Calculated properties

compound; symmetry; theory; result
Zr2SbS; R3m; r²SCAN; "principal EFG component Vzz at the Sb site -4.46 ×10²¹ V/m²; asymmetry parameter η of the Sb EFG tensor 0.00; magnitude of e²qQ/h at the Sb site 58.5 MHz; highest nuclear quadrupole resonance frequency of antimony 17.6 MHz; principal EFG component Vzz at the S site -1.39 ×10²¹ V/m²; asymmetry parameter η of the S EFG tensor 0.00"
CaMg4In15; P4/mmm; r²SCAN; "principal EFG component Vzz at the Ca site 0.47 ×10²¹ V/m²; asymmetry parameter η of the Ca EFG tensor 0.00; magnitude of e²qQ/h at the Ca site 0.461 MHz; highest nuclear quadrupole resonance frequency of calcium 0.099 MHz"
SrCd₂CoF₈; P2/m, monoclinic; r2SCAN+U; "principal EFG component Vzz at the Co site 3.84 ×10²¹ V/m²; asymmetry parameter η of the Co EFG tensor 0.32; magnitude of e²qQ/h at the Co site 39.0 MHz; highest nuclear quadrupole resonance frequency of cobalt 8.27 MHz"
Sr₅Mg₄Ag; P4/mmm, tetragonal; r²SCAN; "principal EFG component Vzz at the Ag site -1.94 ×10²¹ V/m²; asymmetry parameter η of the Ag EFG tensor 0.00"
C12H36Cl2MoP4; I-42m; r2SCAN+rVV10; "principal EFG component Vzz at the Mo site 20.1 ×10²¹ V/m²; asymmetry parameter η of the Mo EFG tensor 0.00; magnitude of e²qQ/h at the Mo site 10.7 MHz; highest nuclear quadrupole resonance frequency of molybdenum 3.20 MHz; principal EFG component Vzz at the P site -9.51 ×10²¹ V/m²; asymmetry parameter η of the P EFG tensor 0.01"
SrY₂CrN₄; Cmcm, orthorhombic; r²SCAN; "principal EFG component Vzz at the Cr site -2.21 ×10²¹ V/m²; asymmetry parameter η of the Cr EFG tensor 0.87; magnitude of e²qQ/h at the Cr site 8.00 MHz; highest nuclear quadrupole resonance frequency of chromium 4.47 MHz"
FrTl₄Br₅; Immm, orthorhombic; r2SCAN+rVV10; "principal EFG component Vzz at the Fr site 16.8 ×10²¹ V/m²; asymmetry parameter η of the Fr EFG tensor 0.84"
Ba₂Pt₄AuIn₃; P4̄m2, tetragonal; r²SCAN; "principal EFG component Vzz at the Ba site 0.33 ×10²¹ V/m²; asymmetry parameter η of the Ba EFG tensor 0.61; magnitude of e²qQ/h at the Ba site 1.88 MHz; highest nuclear quadrupole resonance frequency of barium 0.996 MHz"
K₂Mg₃SiAs₄; C222, orthorhombic; r2SCAN+rVV10; "principal EFG component Vzz at the K site 0.93 ×10²¹ V/m²; asymmetry parameter η of the K EFG tensor 0.97; magnitude of e²qQ/h at the K site 1.35 MHz; highest nuclear quadrupole resonance frequency of potassium 0.773 MHz; principal EFG component Vzz at the Si site 0.185 ×10²¹ V/m²; asymmetry parameter η of the Si EFG tensor 0.01"
Nb₃Mn₈Zn; Cm, monoclinic; r²SCAN; "principal EFG component Vzz at the Zn site -1.22 ×10²¹ V/m²; asymmetry parameter η of the Zn EFG tensor 0.42; magnitude of e²qQ/h at the Zn site 3.61 MHz; highest nuclear quadrupole resonance frequency of zinc 1.05 MHz"
GdRhSi; Pnma, orthorhombic; r²SCAN; "principal EFG component Vzz at the Gd site 6.98 ×10²¹ V/m²; asymmetry parameter η of the Gd EFG tensor 0.30; magnitude of e²qQ/h at the Gd site 214 MHz; highest nuclear quadrupole resonance frequency of gadolinium 109 MHz; principal EFG component Vzz at the Rh site 4.34 ×10²¹ V/m²; asymmetry parameter η of the Rh EFG tensor 0.37"
Ra3SrCa2W2O12; R3; r²SCAN; "principal EFG component Vzz at the Sr site 2.05 ×10²¹ V/m²; asymmetry parameter η of the Sr EFG tensor 0.00; magnitude of e²qQ/h at the Sr site 15.1 MHz; highest nuclear quadrupole resonance frequency of strontium 2.52 MHz"
BaTeS₃; Pna2₁, orthorhombic; r2SCAN+rVV10; "principal EFG component Vzz at the Ba site -1.95 ×10²¹ V/m²; asymmetry parameter η of the Ba EFG tensor 0.70; magnitude of e²qQ/h at the Ba site 11.1 MHz; highest nuclear quadrupole resonance frequency of barium 6.00 MHz; principal EFG component Vzz at the Te site -30.5 ×10²¹ V/m²; asymmetry parameter η of the Te EFG tensor 0.06"
MgZr₂In₃; Cmmm, orthorhombic; r²SCAN; "principal EFG component Vzz at the Mg site 1.39 ×10²¹ V/m²; asymmetry parameter η of the Mg EFG tensor 0.54; magnitude of e²qQ/h at the Mg site 6.69 MHz; highest nuclear quadrupole resonance frequency of magnesium 1.91 MHz; principal EFG component Vzz at the Zr site 3.80 ×10²¹ V/m²; asymmetry parameter η of the Zr EFG tensor 0.23"
Ba₂Ga₅Ge; Cmcm, orthorhombic; r²SCAN; "principal EFG component Vzz at the Ge site -9.23 ×10²¹ V/m²; asymmetry parameter η of the Ge EFG tensor 0.54; magnitude of e²qQ/h at the Ge site 43.8 MHz; highest nuclear quadrupole resonance frequency of germanium 7.12 MHz"
ScFeRh4Ga2; P4/mmm; r²SCAN; "principal EFG component Vzz at the Rh site 1.80 ×10²¹ V/m²; asymmetry parameter η of the Rh EFG tensor 0.39"
La₂Ni₃AgGa₄; P4̄m2, tetragonal; r²SCAN; "principal EFG component Vzz at the La site 5.45 ×10²¹ V/m²; asymmetry parameter η of the La EFG tensor 0.12; magnitude of e²qQ/h at the La site 27.2 MHz; highest nuclear quadrupole resonance frequency of lanthanum 5.81 MHz; principal EFG component Vzz at the Ag site 4.21 ×10²¹ V/m²; asymmetry parameter η of the Ag EFG tensor 0.00"
AgCd₃Hf₃F₂₀; P6₃/m, hexagonal; r²SCAN; "principal EFG component Vzz at the Ag site 24.8 ×10²¹ V/m²; asymmetry parameter η of the Ag EFG tensor 0.00; principal EFG component Vzz at the Cd site 5.76 ×10²¹ V/m²; asymmetry parameter η of the Cd EFG tensor 0.77; principal EFG component Vzz at the Hf site 8.29 ×10²¹ V/m²; asymmetry parameter η of the Hf EFG tensor 0.42"
SrZnCr₂O₈; R3̄, rhombohedral; r²SCAN; "principal EFG component Vzz at the Sr site -0.79 ×10²¹ V/m²; asymmetry parameter η of the Sr EFG tensor 0.00; magnitude of e²qQ/h at the Sr site 5.84 MHz; highest nuclear quadrupole resonance frequency of strontium 0.973 MHz; principal EFG component Vzz at the Zn site -0.61 ×10²¹ V/m²; asymmetry parameter η of the Zn EFG tensor 0.00"
CuGaCrSe₄; P4₁22, tetragonal; r²SCAN; "principal EFG component Vzz at the Cu site -0.52 ×10²¹ V/m²; asymmetry parameter η of the Cu EFG tensor 0.63; magnitude of e²qQ/h at the Cu site 2.75 MHz; highest nuclear quadrupole resonance frequency of copper 1.46 MHz; principal EFG component Vzz at the Ga site -0.27 ×10²¹ V/m²; asymmetry parameter η of the Ga EFG tensor 0.23"
Ti₅RhGa₂; I4/mmm, tetragonal; r²SCAN; "principal EFG component Vzz at the Rh site 8.93 ×10²¹ V/m²; asymmetry parameter η of the Rh EFG tensor 0.04; principal EFG component Vzz at the Ga site -2.06 ×10²¹ V/m²; asymmetry parameter η of the Ga EFG tensor 0.08; magnitude of e²qQ/h at the Ga site 8.52 MHz; highest nuclear quadrupole resonance frequency of gallium 4.27 MHz"
BaMg2Sn4; Immm; r²SCAN; "principal EFG component Vzz at the Ba site -3.65 ×10²¹ V/m²; asymmetry parameter η of the Ba EFG tensor 0.55; magnitude of e²qQ/h at the Ba site 20.8 MHz; highest nuclear quadrupole resonance frequency of barium 10.9 MHz; principal EFG component Vzz at the Mg site 0.75 ×10²¹ V/m²; asymmetry parameter η of the Mg EFG tensor 0.35"
Tl6TeO6; R-3; r²SCAN; "principal EFG component Vzz at the Tl site 23.6 ×10²¹ V/m²; asymmetry parameter η of the Tl EFG tensor 0.76; principal EFG component Vzz at the Te site 0.38 ×10²¹ V/m²; asymmetry parameter η of the Te EFG tensor 0.00; principal EFG component Vzz at the O site 9.73 ×10²¹ V/m²; asymmetry parameter η of the O EFG tensor 0.13"
NbV3C2P2; P3m1; r²SCAN; "principal EFG component Vzz at the Nb site 1.94 ×10²¹ V/m²; asymmetry parameter η of the Nb EFG tensor 0.00; magnitude of e²qQ/h at the Nb site 15.0 MHz; highest nuclear quadrupole resonance frequency of niobium 2.50 MHz"